First-principles data

4H-SiC, Ca_C, 4H polytype, hexagonal (h) C site, charge -1, 1 unpaired electron, Ca relaxed off the site, no free-carrier scattering, averaged over directions
functional: r2SCAN + T-matrix and Boltzmann transport
remark: this method missed its lab check on dopants that give free carriers; the defect's scattering is probably a little low; leaves out scattering by the defect's spin or reorientation; rough, as it's largely extrapolated to long waves; rough, as an atom is too loosely held to be harmonic; its structure depends on the supercell's size
κ_lat(300 K) at a defect concentration of 1×10²¹ cm⁻³: 51.6 W m⁻¹ K⁻¹